PBE0-D3(BJ)//ωB97X-D3(BJ) gives the gas-phase dissociation PtCl2(tmeda) → PtCl2 + tmeda (tmeda: tetramethylethylenediamine) (remark: not checked against measurements) a D_0 of 3.24 eV.